First-principles data

r²SCAN run on S at the Σ19 (331)[1-10] symmetric tilt grain boundary in fcc Cu, segregant areal density 0.9 nm^-2 (remark: this method missed its lab check) finished: segregation energy from its most stable site in bulk Cu (negative if bound) (most stable site) = -0.66 eV
transition-state theory on rev-vdW-DF2//r2SCAN+rVV10 run on clean Mo(110) surface, reaction TaCl5 → TaCl4* + Cl* at a full inhibitor layer of butanethiol (bound by BuSH → C4H9S* + ½ H2; 5.9 per nm²), less one molecule per cell,, 1.54 nm² surface unit cell, gas-phase pressure of 10 Pa (remark: not checked against measurements; from a constrained structure, not a true saddle; its electronic state is in doubt; the adsorbed precursor is ionized, so this holds only at about one per cell; the product can fall back, so it assumes a further step that takes 1 s; the top may be a constrained point on the way into the layer; with estimated vibrations) finished: log10 of the net rate per site in s⁻¹, ignoring competing reactions (250 °C) = -12.4, log10 of the net rate per site in s⁻¹, ignoring competing reactions (400 °C) = -12.8, log10 of the net rate per site in s⁻¹, ignoring competing reactions (550 °C) = -12.9
r²SCAN run on Cu-terminated θ-CuAl2(211) with a flat, clean surface, termination with the outermost layer 0.21 Å above the (Al) layer beneath it, primitive surface unit cell finished: relaxation of the top interlayer spacing (negative if it contracts) = 81.5 %
RPBE run on a single Mo adatom on Ir(111) under 1.5% of biaxial compression (remark: the same calculation in r2SCAN+rVV10 missed its lab check on metal adatoms) finished: adsorption energy from the free atom (negative if bound) = -4.388 eV